gas-phase dissociative electron attachment e⁻ + FeCp → Fe + Cp⁻ by B2GP-PLYP-D3(BJ)//ωB97X-D3(BJ) (remark: not checked against measurements; a ground state's spin is unsure) -> thermochemical threshold E_th(0 K) 0.62 eV
dissociative (e,2e) ionization of gas-phase IrF(CO)3 to CO⁺ and neutral IrF(CO)2 by PBE0-D3(BJ)//ωB97X-D3(BJ) (remark: not checked against measurements) -> thermochemical threshold E_th(0 K) 15.46 eV